{"formula": "GaN (gallium nitride)", "case": "pair made of an oxygen dopant on a nitrogen site and the gallium vacancy, charge +1, spin 3/2, about Cs symmetry, nucleus: Ga with 4 N at 1.93 to 1.94 Å, 1.93 Å from the atom with the most spin, mean of 2 alike, the higher in isotropic coupling's size of 2 such", "xc": "DD-PBE0 on HSE06 geometries", "remark": "a state with opposed spins is lower; the ground state is unsure; the isotropic part lacks core polarization", "isotropic ⁶⁹Ga hyperfine coupling a [MHz]": -34.4, "axial ⁶⁹Ga hyperfine coupling b (A∥ = a + 2b) [MHz]": -0.44}